First-principles data

CaMg2BiP [P3m1] by DFT (r2SCAN) (remark: signs depend on the cell's orientation) → second harmonic generation (SHG) coefficient d33 -39.7 pm/V, second harmonic generation (SHG) coefficient d31 -17.9 pm/V, second harmonic generation (SHG) coefficient d22 16.2 pm/V
MgGeF₄ [C2] by DFT (r2SCAN) (remark: signs depend on the cell's orientation) → second harmonic generation (SHG) coefficient d22 -1.14 pm/V, second harmonic generation (SHG) coefficient d16 -0.29 pm/V, second harmonic generation (SHG) coefficient d14 0.21 pm/V, second harmonic generation (SHG) coefficient d23 0.12 pm/V
Be₂CdSe₃ [Fdd2] by DFT (r2SCAN) (remark: signs depend on the cell's orientation) → second harmonic generation (SHG) coefficient d32 10.6 pm/V, second harmonic generation (SHG) coefficient d31 -10.5 pm/V, second harmonic generation (SHG) coefficient d33 0.53 pm/V
BeGeP2 [I-42d] by DFT (r2SCAN) (remark: signs depend on the cell's orientation) → second harmonic generation (SHG) coefficient d14 30.1 pm/V
BaTe₃ [P4̄2₁m] by DFT (r2SCAN) (remark: signs depend on the cell's orientation) → second harmonic generation (SHG) coefficient d14 -51.7 pm/V
CuPt-ordered Ga₀.₅Al₀.₅As by DFT (r2SCAN) (remark: signs depend on the cell's orientation) → second harmonic generation (SHG) coefficient d33 53.9 pm/V, second harmonic generation (SHG) coefficient d22 -52.2 pm/V, second harmonic generation (SHG) coefficient d31 -35.0 pm/V
Ag₂SrSiSe₃S [P1] by DFT (r2SCAN) (remark: signs depend on the cell's orientation) → second harmonic generation (SHG) coefficient d31 -0.98 pm/V, second harmonic generation (SHG) coefficient d14 -0.74 pm/V, second harmonic generation (SHG) coefficient d12 0.73 pm/V, second harmonic generation (SHG) coefficient d32 0.50 pm/V
SnHgRb₂Te₄ [I4̄2m] by DFT (r2SCAN) (remark: signs depend on the cell's orientation) → second harmonic generation (SHG) coefficient d14 -86.1 pm/V